Simulation summary

At the PBEsol level, the S interstitial solute at the 70° (10 -6 -4 1)/(8 -6 -2 -9) asymmetric GB in hcp-Ru (site ranked 69 of 76 by stability with a machine-learned interatomic potential (1 = most stable), 0.99 solute atoms/nm²) (remark: not checked against measurements) shows a segregation energy from its most stable site in bulk Ru (negative if bound) of 0.22 eV.